compound  case  theory  remark  C_Q (e²qQ/h) of ¹¹⁵In [MHz]  asymmetry parameter of the nuclear quadrupole interaction
InGaZnO4 in a low-density amorphous state at 5.24 g/cm³  In atom (with a share of the trapped electrons; neighbours O at 2.11, 2.15, 2.29 and 2.42 Å; nearest metal Zn at 2.61 Å; 2.18 Å from the defect) at an O vacancy holding one H (charge -1; as H on metal; the missing O was bonded to 1 In, 1 Ga and 1 Zn; nearest metals Zn at 1.5 Å, Ga at 1.9 Å, In at 2.2 Å, Zn at 2.7 Å and In at 3.1 Å)  HSE06 on r²SCAN geometries  such values missed their lab check, which had only other elements; a learned potential made the glass; metals trap two of the electrons, and in HSE06 such forms are almost never as stable as charge +1  -422  0.30